Simulation summary

Compound, Space group, Case, Theory, Result
Cr₅C₄N (102), No. 38, spin polarisation off, DFT-r2SCAN, surface energy per unit area 3.58 J/m2
Ni₃As, No. 139, -, DFT-PBEsol, incompressibility 206 GPa
ordered Ga₀.₅Al₀.₅P, No. 8, -, DFT-r2SCAN, shear modulus μ 46 GPa; tensile modulus 114 GPa
Ti₇GeO₁₆, No. 47, -, DFT-HSE06, enthalpy of formation -2.98 eV atom⁻¹